Simulation summary

Calculations on interstitial W in In3AlAs4 (space group P-43m) (an ordered alloy) with HSE06 yield a shortest W–As bond length, q = +2 of 2.51 Å and a shortest W–As bond length, q = +1 of 2.49 Å.
With HSE06, we obtain for Ga-site W in gallium arsenide (GaAs) a shortest W–As bond length, q = +1 of 2.45 Å, a W off-site displacement, q = +1 of 0.08 Å, a shortest W–As bond length, q = 0 of 2.43 Å, a W off-site displacement, q = 0 of 0.02 Å, a shortest W–As bond length, q = -1 of 2.41 Å and a W off-site displacement, q = -1 of 0.04 Å.